First-principles data

* amorphous InGaZnO4 (cooled at 270 K/ps), O atom (bonded to 3 In; 3.69 Å from the defect) at an O vacancy holding one H (charge -1; as H on metal; the missing O was bonded to 1 In, 1 Ga and 2 Zn; nearest metals Zn at 1.7 Å, Zn at 1.8 Å, Ga at 1.8 Å, In at 2.6 Å and Zn at 3.3 Å): r²SCAN (remark: not checked against measurements; a learned potential made the glass; it may ionize in a larger cell; metals trap two of the electrons, and in HSE06 such forms are almost never as stable as charge +1; without the cell's charged background, about 0.2 eV higher per unit of positive charge; with the core hole its sign may differ) initial-state O 1s binding-energy shift (relative to its element's mean in the defect-free film) -0.14 eV, initial-state O 1s binding-energy shift (relative to the same atom without the defect) 0.06 eV